Task: estimate the r²SCAN result for monoclinic Ba₄FeCuO₆ in #12.
Answer: maximum spin magnetic moment on a single atom 2.574 μ_B

Q: What does rev-vdW-DF2 give for monoclinic InAl₂GaTeSe₃ in #8?
A: The formation enthalpy is -0.6 eV atom⁻¹.

Q: What does HSE06 give for tetragonal ordered Sr₀.₅Ca₀.₅O in #141?
A: The computed electronic band gap is 5.0 eV.

Q: What does GGA-PBEsol give for Rb2ZrClI5 in I4mm?
A: The formation enthalpy is -1.5 eV atom⁻¹.